Simulation summary

Interstitial Na in 9R perovskite barium metasilicate was studied in the study of a defect (r2SCAN, against HSE06's band edges), where its defect formation energy (DFE) with E$_F$ at the center of the band gap, under defect-favoring growth conditions equals 3.22 eV and its interstitial formation energy at mid-gap (elemental reference) equals 2.53 eV.
Within r2SCAN, the (100) surface of PdSe in P42/m is found to have an E$_{vac}$ − E$_F$ of 5.31 eV.
Hf3Co8Cu in R3m was studied in r2SCAN, where its maximum local moment m$_{max}$ equals 1.68 μ_B, its μ_0M_s equals 0.72 T, its absolute value of the spin polarization at E$_F$ equals 53 % and its ferromagnetic stabilization energy relative to the lowest competing magnetic order equals 56 meV per magnetic atom.
Within r2SCAN, the (100) surface of Cu2ZnSiTe2S2 in C2 is found to have an IP of 4.73 eV.